* Al1 Ni1 in Pm-3m, Bi diffusion by exchange with a vacancy, substituting for Al, as a complex with a vacant Al site: PBEsol on r2SCAN geometries (remark: not checked against measurements; an upper bound; activation energies built on it missed their lab check) barrier to long-range 3D migration 2.46 eV, highest saddle-point energy for solute jumps, relative to the most stable solute–vacancy pair 1.23 eV
* monoclinic ZrO2 in P21/c, Hf on Zr's site next to Si on Zr's site, charge -1, spin 1/2, about C1 symmetry, nucleus: O with 1 Si at 1.69 Å and 2 Zr at 2.15 Å, 1.69 Å from the atom with the most spin: HSE06 site-projected net spin of p character (PAW sphere) 0.035 electrons
* polar orthorhombic Hf0.75Zr0.25O2 with Ge substituting for 3.12% of the cations, zero pressure, single Hf23Zr8GeO64 SQS realization, uniform (no nucleation or domain walls) switching through the tetragonal phase: r²SCAN (remark: not checked against measurements) barrier height for polarization switching 42.8 meV per formula unit, energy difference between the reversed and initial states at fixed dopant positions -1.3 meV per formula unit, switched charge density along c divided by two (Ps) 47.4 μC cm⁻²
* hexagonal La2O3, defect pair of a H interstitial and a Si-for-La substitution, charge -2, C1 symmetry, local vibrational mode: the 2nd highest of 5: r²SCAN (remark: the structure may be metastable in r2SCAN) harmonic wavenumber shift Δν for ¹⁸O-for-¹⁶O substitution at one oxygen atom 1.71 Å from the defect's silicon -1.1 1/cm